At the SevenNet-l3i5 (machine-learned potential) level, the iridium cobalt silicide IrCoSi4 [R-3m] shows a formation energy of -0.5 eV/atom.
At the PET-OMat-S+D3(BJ) (machine-learned potential) level, the lead tin iodide PbSnI4 [P2/m] shows a formation energy of -0.9 eV/atom.
At the SevenNet-l3i5 (machine-learned potential) level, SbI3F8 [P-1] (remark: doubtful: it includes the strain energy of another functional's geometry) shows a formation energy of -1.7 eV/atom.
At the GGA-PBEsol level, Cu2Sb [P4/nmm] (remark: doubtful: it includes the strain energy of another functional's geometry) shows a formation energy of 0.0 eV/atom. In experiments on it, the formation enthalpy is -2.75 kcal/mol.
According to PBE+D4, the strontium aluminum silicide SrAl2Si2 [P-3m1] (remark: doubtful: it includes the strain energy of another functional's geometry) has a formation energy of -0.3 eV/atom.
According to PET-OMAD-S (machine-learned potential), a 2D form of Ti3GeS4Se4 has a formation energy of -1.0 eV/atom.
According to r²SCAN, In3Sb2P [I-4m2] has a formation energy of -0.2 eV/atom.
According to PBE+D3(BJ), the niobium molybdenum sulfide NbMoS4 [Pmma] has a formation energy of -1.1 eV/atom.
According to PBE+D3(BJ), a 2D form of zirconium pentatelluride (ZrTe5) [Cmcm] (1 monolayer) has a formation energy of -0.4 eV/atom.
According to r²SCAN, Co2NiPt2CuAl6 [Pmm2] (remark: doubtful: it includes the strain energy of another functional's geometry) has a formation energy of -0.7 eV/atom.
According to GGA-PBE, the barium aluminum oxide BaAl5O9 [P6_3/mmc] has a formation energy of -2.9 eV/atom.
According to r²SCAN, stannic sulfide (SnS2) [Fd-3m] (remark: doubtful: it includes the strain energy of another functional's geometry) has a formation energy of -0.5 eV/atom. Experimentally, SnS2 (P-3m1) has a formation enthalpy of -167 kJ/mol (298 K).